DFT results

Compound; System; Theory; Distance from N to O (the 4th nearest O among the neighbors of N and of its starting site) [Å]; Stretching force constant between N and O (the 4th nearest O among the neighbors of N and of its starting site) [eV/Å²]; Distance from N to O (the 5th nearest O among the neighbors of N and of its starting site) [Å]; Stretching force constant between N and O (the 5th nearest O among the neighbors of N and of its starting site) [eV/Å²]
m-HfO2; substitutional N on the O site, threefold O site, charge +4, 1 unpaired electron, N relaxed off the site, like an interstitial beside a vacancy; r2SCAN; 2.77; 1.3; 2.83; 0.2